DFT results

formula; symmetry; system; functional; remark; substitutional energy [eV]
CdI2-type MgBr2; -; Se_Br, biaxial ε∥ = -0.5% on (0001), doping level 1/18; MACE-MPA-0+D3(BJ) (machine-learned potential); -; 2.02
CuAu-I ordered In0.5Ga0.5As; P-4m2; Si_Ga, substitution level 1/8; PET-OMat-S (machine-learned potential); -; 0.86
In4GaSb5; Cm; Pb substituting for In (site 3 of 4), 1 in 12; GGA-PBEsol; -; 0.93
4H-SiC; -; N_C (site 1 of 2), substitution level 1/16; r²SCAN; doubtful: it includes the strain energy of another functional's geometry; 0.28
ordered WSe1.25S0.75; Cm; P_S (site 1 of 3), substitution level 1/6; r²SCAN+D3(BJ)-ATM; doubtful: it includes the strain energy of another functional's geometry; 1.90
KAuF4; I4/mcm; Cl_F, substitution level 1/16; revPBE; doubtful: it includes the strain energy of another functional's geometry; 1.48
α-Si3N4; -; C_N (site 2 of 4), substitution level 1/16; PBE+D3(BJ); doubtful: it includes the strain energy of another functional's geometry; 3.33
HfSnS4; P3m1; In_Hf, substitution level 1/4; LDA; doubtful: it includes the strain energy of another functional's geometry; 4.61
TiNbGe4; C2; Mg_Ti, substitution level 1/5; PET-OMat-S (machine-learned potential); -; 1.88
MnP-type PtSi; -; Au_Pt, substitution level 1/16; GGA-PBE; -; 1.82
TaNbO5; Pm; Zr_Ta, substitution level 1/4; GGA-PBEsol; doubtful; 0.75
w-BN; P63mc; C substituting for N, 1 in 24; GGA-PBEsol; -; 4.73
In2GaAlP4; P3m1; Hg_Al, substitution level 1/4; PET-OMat-S+D3(BJ) (machine-learned potential); -; 1.86
WMoSe2S2; P3m1; Br_Se (next to 3 W), substitution level 1/8; GGA-PBE; doubtful: it includes the strain energy of another functional's geometry; 1.56
PtIn2; Fm-3m; Sb substituting for In, 1 in 16; PET-OMat-S (machine-learned potential); -; 0.19
NaScO2; R-3m; Mg substituting for Na, under +4.5% of biaxial strain in the (0001) plane, 1 in 7; PBE+D2; doubtful: it includes the strain energy of another functional's geometry; 1.45